Q: What does r2SCAN give for Pb₂UCoO₆ (Fm3̄m, #225)?
A: The magnetic moment per atom is 0.30 Bohr magnetons per atom.

Task: estimate the r2SCAN result for RuPdNi₂B₂ (Fmm2, #42).
Answer: volume per atom 10.1 Å3/atom